According to vdW-DF2, Ir replacing Co (IrCo) in Y<sub>2</sub>Ru<sub>3</sub>CoSi<sub>4</sub> in P-4m2, no. 115 (sublattice concentration 1/4) (remark: doubtful: it includes the strain energy of another functional's geometry) has a substitution energy of -1.02 eV.

According to SevenNet-0 (machine-learned potential), Bi substituting for Sb (8-fold site) in Nb2AlSb3 in P-4m2 (1 in 24) has a substitution energy of 1.25 eV.

According to PBEsol, S replacing As (SAs) in B<sub>3</sub>As<sub>2</sub>Sb in I-4m2, no. 119 (sublattice concentration 1/10) (remark: doubtful) has a substitution energy of 1.28 eV.

According to r2SCAN+rVV10, Cl replacing S (Cl<sub>S</sub>) in K<sub>2</sub>CuVS<sub>4</sub> in Fddd, no. 70 (sublattice concentration 1/16) has a substitution energy of -0.23 eV.

At the MACE-MPA-0 (machine-learned potential) level, Ga replacing Nb (GaNb) in CuAu-type NbIr (sublattice concentration 1/16) shows a substitution energy of 0.14 eV.

According to r2SCAN, Sn replacing Si (SnSi) in SrTiSi<sub>2</sub>O<sub>7</sub> in Cmcm, no. 63 (sublattice concentration 1/8) (remark: doubtful: the cell isn't fully relaxed) has a substitution energy of 5.58 eV.

According to r2SCAN, Sn replacing Pd (SnPd) (site 2 of 2) in D022 TaPd<sub>3</sub> in I4/mmm, no. 139 (sublattice concentration 1/27) has a substitution energy of 1.27 eV.

At the HSE06 level, Au replacing Hg (AuHg) (next to 4 Te) in Hg<sub>5</sub>SeTe<sub>4</sub> in I-4, no. 82 (sublattice concentration 1/15) shows a substitution energy of 0.93 eV.